Simulation summary

crystal  space group  theory  remark  magnetization M [Bohr magnetons per atom]
TiBeCs2S4  Fddd, #70  r²SCAN  -  0.0
Zn4Ir2Ni3GeSb  P3m1, #156  r²SCAN  the magnetic order is undecided  0.0
orthorhombic lanthanum scandium oxide  -  GGA-PBEsol  -  0.0
SnPd5Te2  I4/mmm, #139  r²SCAN  -  0.0
ceria (ceric oxide)  -  r²SCAN  -  0.0
ordered Mg0.25Cd0.25Zn0.5S  Pmm2, #25  r²SCAN  -  0.0
SnB2O4  Pbcn, #60  r²SCAN  -  0.0
AgBSe2  I-42d, #122  r2SCAN+rVV10  -  0.0
Ta2S3  P21/m, #11  r²SCAN  -  0.0
BeCo2Fe  Fm-3m, #225  r²SCAN  -  1.3
CsBC8  P63/mmc, #194  r²SCAN  -  0.0
Al2ZnAs2Te  C2221, #20  r²SCAN  -  0.0
BaLa5AlSnO2  P4/mmm  r2SCAN+rVV10  -  0.0
CuScS2  P3m1  r2SCANh  -  0.0
InGeAsO6  P321, #150  r2SCAN+rVV10  -  0.0
Ga14RuSiN16  Cm  r²SCAN  -  0.1